Computed values

* NiPd2Zn (No. 225): PBEsol+DMFT computed band gap 0.00 eV